Calculated properties

TaV₃Mo₄ (Pmmm) / r2SCAN+SOC / density of states within about 0.4 eV of the Fermi level 0.811 states/eV per atom
Nb₂Cr₃Co (R3̄m), Ni at the Co position (Ni_{Co}), 1 in 4 / HSE06 hybrid DFT / density of states within about 0.4 eV of the Fermi level 0.839 states/eV per atom
La2Ag3Zn4In (P-4m2) / BEEF-vdW / density of states within about 0.4 eV of the Fermi level 0.719 states/eV per atom
Sc₂CrC₂ (C2/m), Co at the Cr position (Co_{Cr}), 1 in 6 / DFT (PBEsol) / density of states within about 0.4 eV of the Fermi level 0.597 states/eV per atom
TiVSi₄ (C2/m), neutral Si monovacancy (v_{Si}) (next to 4 Si, 1 Ti and 3 V), 36-atom cell / r2SCAN+D3(BJ) / density of states within about 0.4 eV of the Fermi level 0.333 states/eV per atom
W (tungsten) (Pm3̄n), La substitutional (La_{W}) (12-fold site), 3.12% La / DFT (PBEsol) / density of states within about 0.4 eV of the Fermi level 0.559 states/eV per atom
TaNbAgS₄, nanosheet / optB86b-vdW / density of states within about 0.4 eV of the Fermi level 0.424 states/eV per atom
HfTa₂Si₂ (P4/mbm), neutral Si monovacancy (V_{Si}), 40-atom cell / r2SCAN+SOC / density of states within about 0.4 eV of the Fermi level 0.296 states/eV per atom
RhPdGa (I4mm), Co at the Pd position (Co_{Pd}), 1 in 9 / DFT (PBEsol) / density of states within about 0.4 eV of the Fermi level 0.728 states/eV per atom / spin polarisation near the Fermi level -13.41 % / net spin moment of the cell 2.1 μB / largest spin moment on one atom 1.635 μB
K2IrBr6 (Fm-3m), neutral Ir vacancy, 36-atom cell / DFT (PBEsol) / density of states within about 0.4 eV of the Fermi level 1.041 states/eV per atom
W₂MoN₃ (C2), neutral N monovacancy (V_{N}), 36-atom cell / r2SCAN+SOC / density of states within about 0.4 eV of the Fermi level 0.478 states/eV per atom
Y₂PdGe₂ (P4/mbm) / rev-vdW-DF2 / density of states within about 0.4 eV of the Fermi level 0.592 states/eV per atom